Computed values

Compound & Symmetry & Case & Method & Remark & EA [eV] \\
\hline
O5 S2 Ti2 Y2 & I4/mmm & (101) slab, 3.7 Å film & EV93 & - & 3.71 \\
As1 S1 Si1 & P$\bar{1}$ & two-dimensional crystal, 1 layer & HLE17 & - & 4.61 \\
B1 O2 Se1 Y1 & Cmc2$_1$ & (100) slab, 8.4 Å film & DFT (PBEsol) & - & 2.54 \\
S4 Te1 Zr1 & P2/m & two-dimensional crystal, 3 layers & EV93 & - & 4.33 \\
C1 Hf2 N4 & P$\bar{3}$m1 & (10$\bar{1}$1) slab, 14.2 Å film & DFT (PBEsol) & - & 2.98 \\
Br1 Sb1 Sr2 & I4$_1$/amd & (101) slab, 17.5 Å film & DFT (LDA) & - & 2.25 \\
Dy1 O4 V1 & I4$_1$/amd & (110) slab, 5.0 Å film & DFT (r2SCAN) & - & 5.29 \\
Sn2PtS4Se2 & - & neutral Sn vacancy (next to 3 S and 3 Se) in a sheet, 27-atom cell & hybrid DFT (HSE06) & doubtful & 5.21 \\
Ga1 In1 Te3 & C2 & (100) slab, 19.1 Å film & DFT (PBEsol) & doubtful: the cell's symmetry or starting geometry may have kept it from a lower structure & 4.56 \\
ordered Mg$_{0.4}$Zn$_{0.6}$S$_{0.8}$Se$_{0.2}$ & Cm & (010) slab, 5.9 Å film & hybrid DFT (HSE06) & - & 2.98 \\
Br6 Ca2 Pb1 & - & neutral bromine vacancy defect (next to 1 Ca and 2 Pb) in a sheet, 27-atom cell & DFT (PBEsol) & doubtful & 4.35 \\
At2 Cl2 Cs2 Pb1 & I4/mmm & (100) slab, 11.3 Å film & hybrid DFT (HSE06) & - & 2.43 \\